Formula  Space group  Method  KSn2Se4–KSn2S4 mixing energy (Cm endmembers as reference) [meV atom⁻¹]
K2Sn4Se5S3  P1  DFT (PBEsol)  1.777